With GGA-PBEsol, we obtain for perovskite SrTiO3 with 1 V_Ti + 2 V_O per 8 f.u. (lowest arrangement found, stress-free, space group P1, pseudocubic axes a ≤ b ≤ c) (remark: not checked against measurements) an a-axis length of 3.860 angstrom, a lattice parameter b of 3.862 angstrom, a lattice parameter c of 3.944 angstrom, a V/Z of 58.80 Å^3, an average M–X–M angle between connected octahedra of 167.3 ° and a largest deviation of α, β or γ from 90° of 0.5 °.

With r²SCAN, we obtain for B3-type Al0.67Sc0.33N with Y at 12.5% cation-site occupancy (stress-free, one quasi-random Al26Sc16Y6N48 cell) (remark: not checked against measurements) a cell length a of 4.645 angstrom.

With r²SCAN, we obtain for polar orthorhombic (Pca21) Hf0.5Zr0.5O2 with Ba on 6.25% of the cation sites and compensating vacancies on 3.12% of the O sites (stress-free, one quasi-random Hf15Zr15Ba2O62 cell) (remark: not checked against measurements) a cell length a of 5.313 angstrom, a lattice constant b of 5.051 angstrom and a lattice constant c of 5.139 angstrom.

Calculations on gadolinium-doped wurtzite GaN (8.33% of cation sites) ((0001) film at -1% biaxial strain, one quasi-random Ga44Gd4N48 cell) with r²SCAN (remark: not checked against measurements) yield a cell length a of 3.210 angstrom and a lattice constant c of 5.265 angstrom.

With LDA, we obtain for a perovskite-type SrTiO3/CaHfO3 superlattice with (111) interfaces (3 and 1 cation planes in turn, stress-free, space group R3, pseudocubic axes a ≤ b ≤ c) (remark: not checked against measurements) an a-axis length of 3.890 angstrom, a lattice parameter b of 3.890 angstrom, a lattice parameter c of 3.890 angstrom, a V/Z of 58.86 Å^3, an average M–X–M angle between connected octahedra of 162.0 ° and a largest deviation of α, β or γ from 90° of 0.2 °.

Calculations on rutile TiO2 with 1 Ti replaced by Zr in a supercell of 8 formula units ((101) film clamped to the lattice of SnO2, space group P1, the ideal rutile cell's axes) with LDA (remark: not checked against measurements; for one orientation of the dopants) yield an a-axis length of 4.721 angstrom, a lattice parameter b of 4.725 angstrom, a lattice parameter c of 2.940 angstrom, a V/Z of 32.73 Å^3 and a largest deviation of α, β or γ from 90° of 3.3 °.

Calculations on Sc-substituted GaN in the layered hexagonal phase, kept flat, with Sc at 8.33% cation-site occupancy (clamped to the wurtzite phase's (0001) plane at -2% biaxial strain, one quasi-random Ga44Sc4N48 cell) with r²SCAN+rVV10 (remark: not checked against measurements) yield a cell length a of 3.141 angstrom and a lattice constant c of 5.425 angstrom.

Calculations on polar orthorhombic (Pca21) HfO2 with Lu on 12.5% of the cation sites and compensating vacancies on 3.12% of the O sites (stress-free, one quasi-random Hf28Lu4O62 cell) with LDA (remark: not checked against measurements) yield a cell length a of 5.176 angstrom, a lattice constant b of 5.005 angstrom and a lattice constant c of 5.048 angstrom.

With r²SCAN, we obtain for SrNi3Ge2 (strontium nickel germanide) (space group P6_3/mmc, no. 194) a cell length a of 4.015 angstrom and a lattice parameter c of 14.249 angstrom.

Calculations on layered hexagonal (held flat) AlN with Ca on 4.17% of the cation sites and O on 4.17% of the anion sites (stress-free, one quasi-random Al46Ca2N46O2 cell) with r²SCAN+rVV10 (remark: not checked against measurements) yield a cell length a of 3.309 angstrom and a lattice constant c of 4.192 angstrom.

With LDA, we obtain for rocksalt-structured GaN with substitutional Ti (18.8% of cation sites) and charge-compensating cation vacancies (6.25% of cation sites) (stress-free, one quasi-random Ga36Ti9N48 cell) (remark: not checked against measurements) a cell length a of 4.189 angstrom.

With r²SCAN+rVV10, we obtain for layered hexagonal (held flat) AlN with B on 25% of the cation sites, with the dopants filling adjacent basal planes in turn (stress-free, Al36B12N48 cell) (remark: not checked against measurements) a cell length a of 3.268 angstrom and a lattice constant c of 4.073 angstrom.

With LDA, we obtain for the anatase polymorph of TiO2 with substitution of 2 Ti by Al and 2 O by Cl in every 8 formula units (lowest arrangement found, stress-free, space group P-1, the ideal anatase cell's axes a ≤ b) (remark: not checked against measurements) an a-axis length of 3.670 angstrom, a lattice parameter b of 3.743 angstrom, a lattice parameter c of 10.844 angstrom, a V/Z of 37.11 Å^3 and a largest deviation of α, β or γ from 90° of 4.8 °.

Calculations on layered hexagonal (held flat) AlN with Ca on 8.33% of the cation sites and O on 8.33% of the anion sites (stress-free, one quasi-random Al44Ca4N44O4 cell) with r²SCAN (remark: not checked against measurements) yield a cell length a of 3.333 angstrom and a lattice constant c of 4.248 angstrom.

With GGA-PBEsol, we obtain for wurtzite AlN with Zn on 25% of the cation sites and V on 12.5% of the cation sites (stress-free, one quasi-random Al30Zn12V6N48 cell) (remark: not checked against measurements) a cell length a of 3.153 angstrom and a lattice constant c of 5.049 angstrom.

Calculations on Hf5CuSb3 (hafnium copper antimonide) (space group P6_3/mcm, no. 193) with r²SCAN yield a cell length a of 8.530 angstrom and a lattice parameter c of 5.728 angstrom. Experiment gives Hf5CuSb3 (P63/mcm) a = 8.476, c = 5.724 Å (Hf5Sn3Cu type).